Simulation summary

crystal & symmetry & system & theory & remark & result \\
\hline
cassiterite (tin dioxide) & - & chromium dopant on a tin site (CrSn), in its lowest form at each charge & r2SCAN & not checked against measurements & relaxation volume (charge -1, Fermi level at the valence band top) -4.0 Å³; relaxation volume (charge -1, Fermi level at the conduction band bottom) -12.5 Å³ \\
hydroxylated anatase TiO₂(001) with 4.7 terminal OH/nm² & - & reaction O-Ti(OiPr)3* → O-TiH(OiPr)2* + Me2C=O (β-hydride elimination; following O-H* + Ti(OiPr)4 → O-Ti(OiPr)3* + iPrOH; the grafted Ti is bonded to one O and one OH of the surface), 1.28 nm² cell & r2SCAN+rVV10 & - & zero-point correction to the reaction energy (to the separated products) -0.23 eV \\
rhombohedral LaAlO3 & R-3c & Ca on La's site, in its lowest form at each charge & HSEsol & rough, as the host's stress is far from linear; the supercell may bias an open shell's anisotropy; not checked against measurements & slope of the formation energy with tensile biaxial strain in the (001) plane (charge 0) 37 meV/%; slope of the formation energy with tensile strain under uniaxial stress along [100] (charge 0, minimum over orientations) -54 meV/%; slope of the formation energy with tensile strain under uniaxial stress along [100] (charge 0, maximum over orientations) 42 meV/% \\
the reaction N2H4* → NH2NH* + H* on Ru(0001) precovered with 5.9 O per nm² & - & 1.02 nm² cell & harmonic transition-state theory on optB88-vdW//rev-vdW-DF2 & the same calculation in rev-vdW-DF2 missed its lab check on clean surfaces' barriers; any barrier to entering the layer is left out & log10 of the reaction probability per collision from the gas (300 °C, if the layer doesn't block it) 0.0 \\
Ge DB with Ge_2O backbonding near the Al₂O₃/Ge(001) interface & - & 0.3 Å into the Ge from interface 2, the lower (001) face of Ge against Al2O3, total charge 0, reaction: Ge-H + HF → Ge-F + H2 & r2SCAN & one path at one site in one model; the reactants have a lower arrangement; not checked against measurements & forward barrier 1.28 eV \\
the reaction MoCp2Cl2* → MoCpCl2* + (Cp)* on Mo(110) precovered with 6.8 Cl per nm² & - & 1.75 nm² cell & optB88-vdW//rev-vdW-DF2 & the same calculation in rev-vdW-DF2 missed its lab check on clean surfaces' barriers; the path may rise further; any barrier to entering the layer is left out; only an estimate, as no saddle converged & energy of the transition state relative to the gas-phase reactant -0.28 eV \\
first transition state in the aqueous cleavage of the Si-Si bond of SiH3-SiH3 (a cluster model of silicon) by water & - & 4 further explicit waters, in pure water, associative path; at this point: Si-O forms and 2 H transfers & B3LYP-D4/C-PCM & - & Si-Si distance (bond to the leaving group) 2.350 Å; magnitude of the imaginary frequency 696 cm-1; Si-O distance (forming bond) 2.006 Å; angle between the forming bond and the bond to the leaving group 90 degrees \\
host O atom near the interface of SiO₂ on Si(110) & - & 0.6 Å into the amorphous SiO2 from interface 2, total charge +1, reaction: H in a bond of the channel → H on the interface's O & HSE06 + transition-state theory with a kT/h prefactor & one path at one site in one model; may include a change elsewhere in the stack; not checked against measurements & log10 of the zero-point-corrected forward rate per second (at 125 °C) -3.3; log10 of the zero-point-corrected forward rate per second (at 400 °C) 3.6; log10 of the zero-point-corrected reverse rate per second (at 125 °C) -1.0; log10 of the zero-point-corrected reverse rate per second (at 400 °C) 4.9 \\
TaAl3 & I4/mmm & D022 structure, under a constant hydrostatic pressure of 4 GPa, in tension along [100], other stresses relaxed, stress and strain counted from the hydrostatic state & r2SCAN & - & volume change (at 1% tensile strain) 0.5 %; volume change (at 2.5% tensile strain) 1.3 %; volume change (at 5% tensile strain) 2.7 %; volume change (at 7.5% tensile strain) 4.2 %; volume change (at 10% tensile strain) 5.6 %; volume change (at 12.5% tensile strain) 6.9 % \\
monoclinic gallium(III) oxide & - & hafnium-vacancy pair (HfGa–VGa), on the Ga site with 4 O neighbours at a mean 1.84 Å and the Ga site with 4 O neighbours at a mean 1.84 Å, net spin 2 μB at charge 0 and 1 μB at charge -1 & DD-r2SCAN & it has rearranged away from the named sites; one charge is never the lowest (negative U) & transition level above valence band (0/-1) 2.75 eV; transition level below conduction band (0/-1) 2.79 eV \\
isolated Mg adatom on the bare InP(110) surface & - & - & transition-state theory on HSE06//r2SCAN+rVV10 with r2SCAN+rVV10's prefactor & the same calculation in r2SCAN+rVV10 missed its lab check on barriers; the adatom is metastable, as it's lower once it enters or rearranges the surface; the prefactor is assumed, and may be tenfold off & rate per path of hopping in the easiest direction (25 °C) 0.50 s⁻¹; rate per path of hopping in the easiest direction (100 °C) 220 s⁻¹; rate per path of hopping in the easiest direction (250 °C) 220000 s⁻¹; rate per path of hopping in the easiest direction (400 °C) 1e+07 s⁻¹ \\
CO on fluorinated α-Al₂O₃(0001) with a terminal F coverage of 5.1 nm⁻² and a bridging F coverage of 5.1 nm⁻² & - & coverage 0.73 per nm², intact & RPBE-D3//r2SCAN+rVV10 & not checked against measurements & adsorption energy (negative if bound) -0.27 eV \\
reaction Mo(Cp)* → Mo* + (Cp)* on Si-terminated Mo5Si3(110) & - & - & RPBE//rev-vdW-DF2 & this method puts whole depositions too far uphill & reaction energy (each species adsorbed separately) 2.71 eV \\
Ni-terminated δ-Ni₂Si(100) with Sc substituted for one Si atom 0.6 Å below the surface & - & axes b < a < c & RPBE on rescaled rev-vdW-DF2 geometries & the same calculation in rev-vdW-DF2 missed its lab check on pure metals & segregation energy (from the like site 3.5 Å deep, negative if this site is favored) -0.17 eV \\
amorphous In-Ga-Zn oxide (In:Ga:Zn = 1:1:4) & - & O atom (bonded to 1 In and 3 Zn; 2.91 Å from the defect) at an O vacancy with one H 4.2 Å away (charge -1; as H on metal; the missing O was bonded to 4 Zn; the metals nearest to the vacant site are Zn at 1.5 Å, Zn at 1.7 Å, In at 2.1 Å, Zn at 2.7 Å and Zn at 3.3 Å) & HSE06 on r2SCAN geometries & such values missed their lab check; a learned potential made the glass; it may ionize in a larger cell; metals trap two of the electrons, and in HSE06 such forms are almost never as stable as charge +1; the sign means little, as η is near 1 & quadrupole coupling C_Q of ¹⁷O 2.94 MHz \\
bilayer of WSiGeN4 (N-Si-N-W-N-Ge-N from the bottom) on WSi2N4 sliding from AbBcBbA BaAcAaB to AbBcBbA CbBaBbC stacking & - & sites lettered from the bottom, anions in capitals, strained to a common lattice & HSE06-D3(BJ) on r2SCAN+rVV10 geometries & not checked against measurements & change in the electrostatic potential step (vacuum above minus below) 0.8 mV; switchable 2D polarization (half the magnitude of the change in the vertical dipole per area) 0.003 pC/m \\